Simulation summary

| Crystal | Symmetry | Case | Theory | Theoretical E_g [eV] | observed |
|---|---|---|---|---|---|
| KGe2H3O5 | P1 | - | AM05 | 1.50 | - |
| AgYSSe | R-3m | - | DFT-HSE06 | 2.43 | - |
| vanadium molybdenum telluride (V2MoTe6) | C2/m | under uniaxial strain of -2.25% in the [010] direction | HSE06+D3(BJ) | 0.00 | - |
| lead tin selenide (Pb3SnSe4) | R-3m | -3% biaxial strain parallel to (0001) | DFT-r2SCAN | 0.00 | - |
| platinum palladium selenide (PtPdSe4) | C2/m | -1.5% biaxial strain parallel to (100) | HISS | 0.00 | - |
| Ga3In2As4Sb | R3m | +1% biaxial strain parallel to (0001) | DFT (LDA) | 0.00 | - |
| Pb3PtS7Te | R3m | - | GW (G0W0 from r²SCAN) | 1.22 | - |
| MoCu6Al | P4/mmm | - | DFT-HSE06 | 0.00 | - |
| Sn2HfSiO8 | Cmmm | - | DD-RSH-CAM+SOC | 5.58 | - |
| TiNi martensite | - | - | DFT-PBEsol | 0.00 | band gap = 0 eV (martensite, metallic, no gap) |
| potassium sodium lutetium fluoride (K2NaLuF6) | I4/m | cell parameters taken from Rb2NaLuF6 | DFT-HSE06 | 8.40 | - |
| strontium oxide (SrO2) | Cmcm | - | DFT-HSE06 | 4.41 | - |
| chalcostibite CuSbS2 | - | under uniaxial strain of -0.8% in the [010] direction | DFT-HSE06 | 1.74 | CuSbS2 (Pnma): optical gap = 1.5 eV (surface oxidised to antimony oxide, optical measurements) |
| Ru5RhAl6 | P4/mmm | - | DFT-HSE06 | 0.00 | - |
| Ta-Nb-Al compound TaNbAl | I4mm | - | rVV10 | 0.00 | - |
| Au2SrBa3O4Br2 | Cm | cell parameters taken from Ba3SrAu2O4I2 | DFT-r2SCAN | 2.73 | - |
| Sc-Ru-Ni-In compound ScRuNiIn | F-43m | - | optPBE-vdW | 0.00 | - |
| HgMg4SeTe4 | Imm2 | - | B3PW91 | 2.49 | - |
| 10H-SiC | P3m1 | under uniaxial strain of +1% in the [0001] direction | DFT-HSE06 | 2.89 | unstrained SiC (4H, P63mc): band gap = 3.2 eV (300 K) |
| NbRu | Cmcm | - | DFT-HSE06 | 0.00 | - |
| B1 AlN | - | 15 GPa | DFT-HSE06 | 6.61 | AlN (P63mc) at ambient pressure: band gap = 6.23 eV (300 K) |
| Zn5CaS4Te2 | P3m1 | - | DFT-HSE06 | 1.07 | - |
| GaAlN2 | I-42d | - | DFT-HSE06 | 4.24 | - |
| W-Al compound WAl | P4/nmm | - | DFT-HSE06 | 0.00 | - |
| cadmium hafnium tin oxide (Cd2HfSnO6) | R3 | -1.5% biaxial strain parallel to (0001) | LC-ωPBE | 9.21 | - |
| scandium indium aluminum nitride (Sc2InAl3N6) | P-3m1 | +1.6% biaxial strain parallel to (0001) | DFT-HSE06 | 2.41 | - |
| Ba4Hf3O10 | I4/mmm | at 8 GPa | OFR2 | 3.79 | - |
| NaK3S4O10 | Pm | - | DSH | 7.08 | - |
| thortveitite-type Sc2Ge2O7 | - | - | DSH | 7.74 | - |
| Ni4TeS3 | Pm | under uniaxial strain of -0.75% in the [100] direction | PBEsol+DMFT | 0.00 | - |
| CsRbMg2As2 | P4mm | - | DD-r²SCANH | 2.21 | - |
| Ti-In compound Ti5In | P2/m | - | DFT-r2SCAN | 0.00 | - |